First-principles data

reaction RuCp2* → Ru(cyclo[CCHCHCHCH])(Cp)* + H* on Ru(0001) precovered with 1.9 (Cp) per nm², slab area 1.59 × 10⁻¹⁴ cm² per cell; harmonic transition-state theory on rev-vdW-DF2 (remark: this method missed its lab check on clean surfaces' barriers; may be too fast, as any rise to the separated fragments isn't counted); log10 of the rate constant of the forward reaction in s⁻¹ at 200 °C 13.0; log10 of the rate constant of the forward reaction in s⁻¹ at 300 °C 13.1; log10 of the rate constant of the forward reaction in s⁻¹ at 400 °C 13.1
N2H4* + Cl* -> NH2NH* + HCl* on Mo (111); harmonic transition-state theory on RPBE//rev-vdW-DF2 (remark: freeing the products takes more than this barrier; a reactant or product has no intact minimum); log10 of the forward rate coefficient in s⁻¹ per surface site at 200 °C, for unit coverages of the reactants 0.6; log10 of the forward rate coefficient in s⁻¹ per surface site at 300 °C, for unit coverages of the reactants 2.9; log10 of the forward rate coefficient in s⁻¹ per surface site at 400 °C, for unit coverages of the reactants 4.5